Calculated properties

We ran HSE06 on Ne$_{63}$Cu in Fm$\bar{3}$m, no. 225 and found that its calculated band gap is 1.83 eV.